Computed values

r²SCAN+rVV10 gives the reaction Se-Se + HF → Se-F + H-Se of one molecule with one Se-Se bond in amorphous phase of As2Se3 (at one 2.35 Å bond picked for a low transition state, for a low product and as typical, with the attacked Se bonded to 1 Se and 1 As, and the leaving Se to 1 Se and 1 As at an angle of 101° to the bond, with the molecule beside it, before it reacts) (remark: a learned potential made the glass) a distance from the attacked Se to the leaving Se of 2.39 Å, a distance from the attacked Se to the molecule's F of 3.99 Å, a distance from the molecule's F to the transferred H of 0.95 Å and a distance from the leaving Se to the transferred H of 2.23 Å. r²SCAN+rVV10 predicts that the reaction Se-Se + HCl → Se-Cl + H-Se of one molecule with one Se-Se bond in amorphous phase of GeSe2 (at one 2.44 Å bond picked as typical, with the attacked Se bonded to 1 Ge and 1 Se, and the leaving Se to 1 Ge and 1 Se at an angle of 93° to the bond, with the molecule beside it, before it reacts) (remark: a learned potential made the glass) has a distance from the attacked Se to the leaving Se of 2.44 Å, a distance from the attacked Se to the molecule's Cl of 4.98 Å, a distance from the molecule's Cl to the transferred H of 1.31 Å and a distance from the leaving Se to the transferred H of 2.40 Å.